Simulation summary

[r²SCAN] ilmenite-type MgGeO3 (R-3): electrons' distance to the next band at their edge = 3.02 eV, holes' least distance to the next band, among the states near their edge = 0.01 eV, hole mass in the lightest direction = 2.95 mₑ, hole mass in the heaviest direction = 4.87 mₑ, distance from the holes' edge to the other spin's = 0.00 eV, holes' distance to the next band at their edge = 0.12 eV
[r²SCAN] Ni2Ga2Al (P-3m1), (02-21) slab, NM calculation: work function = 4.32 eV
[r²SCAN] ZrCo4B4 (P42/n): net magnetic moment = 0.00 μB/atom
[HSE06] SmAgTe2 (P3m1) (remark: 4f levels left out): theoretical least direct gap = 2.24 eV, theoretical band gap with spin-orbit coupling = 1.34 eV
[r²SCAN] Pb2HfO4 (P42/mbc): volume = 18.1 Å³/atom
[r2SCAN+U] Na2CuV2O8 (P21): bulk modulus = 40 GPa
[r²SCAN] rubidium niobate (RbNbO3) (P4mm), (110) slab (remark: may be polar): surface energy = 2.09 J/m2
[r²SCAN] NaTi2W7Si18N36 (P-6m2): formation energy = -1.12 eV/atom